Computed values

Crystal; Symmetry; Case; Method; Remark; Result
HfBa₂S₂Se₂ (001) surface; I4/mmm; 16.2 Å thick; sX-LDA; -; electron affinity 4.23 eV
AlLa₂SrO; P4/mmm; neutral oxygen vacancy, supercell of 30 atoms; DFT-r2SCAN; -; density of states within about 0.4 eV of the Fermi level 0.588 states/eV per atom
InGa2Al3SbP5; R3; -; vdW-DF2; doubtful: it includes the strain energy of another functional's geometry; energy of mixing from InGa2Al3Sb6 and InGa2Al3P6 in the R3 structure 37.97 meV/atom
In₄AuNi; P4/mmm; neutral indium antisite on the gold site, 24-atom cell, μi = μi(pure element); DFT (LDA); doubtful: it includes the strain energy of another functional's geometry; formation energy 0.90 eV
AgRuO₃; Pmmm; neutral oxygen vacancy (4-fold site), supercell of 30 atoms; DFT-r2SCAN; -; density of states within about 0.4 eV of the Fermi level 0.490 states/eV per atom
InHf₂N (112̄0) surface; R3m; 8.0 Å thick; DFT-HSE06; -; calculated band gap 0.00 eV
NiAgTe₂; R3̄m; neutral tellurium vacancy, 28-atom cell, μi = μi(pure element); DFT (LDA); doubtful: it includes the strain energy of another functional's geometry; formation energy 1.71 eV
MnCaCl₄; P2/m; -; r2SCAN+rVV10; doubtful; electron effective mass 1.77 m_e
PdZrSi; Pnma; arsenic replacing silicon, 1/8 substitution; DFT-r2SCAN; -; substitution energy -0.12 eV
AuFeSb₄ (110) surface; P2/m; 12.5 Å thick; WC; -; density of states within about 0.2 eV of the Fermi level 0.412 states/eV per atom
CoCaLiH₆; F4̄3m; -; DFT-HSE06; -; "lattice constant a 6.750 Å; density 2.419 g/cm³; mean distance to the nearest neighbour 1.721 Å; shortest distance between two atoms 1.529 Å"
AgMg₂Sr; -; (001)-oriented slab, with a thickness of about 13 Å; DFT-PBEsol; -; "lattice constant a 4.438 Å; lattice constant b 11.18 Å; mean distance to the nearest neighbour 2.911 Å; height between the outermost atoms 11.39 Å"